Computed values

Task: estimate the HISS result for the (110) facet of BaCuAs (I4₁md, #109) (9.4 Å thick layer).
Answer: E_vac − E_VBM 3.79 eV

Q: What does LDA give for Y₂Cu₂Ga (Immm, #71) (remark: doubtful: it includes the strain energy of another functional's geometry)?
A: The ΔEf is -0.37 eV atom⁻¹.